ScAgSnS4 [Imma], substitutional selenium on the sulfur site (Se_S) (next to 1 Ag, 1 Sc and 2 Sn), substitution level 1/16 by PBEsol -> substitutional energy 0.25 eV